Computed values

In experiments on F3 La1 (P-3c1), the formation enthalpy is -1699 kJ/mol.
Task: estimate the DFT-r2SCAN result for F3 La1 in P-3c1.
Answer: ΔHf -4.5 eV per atom

Task: estimate the DFT-r2SCAN result for PtSi29N40 in P1.
Answer: ΔHf -1.2 eV per atom

Task: estimate the DFT-r2SCAN result for LiAg2PS4 in I-42m.
Answer: ΔHf -0.5 eV per atom

Task: estimate the r²SCAN+rVV10 result for Ba2 Ga1 Te5 Y1 in Cmc21.
Answer: ΔHf -1.6 eV per atom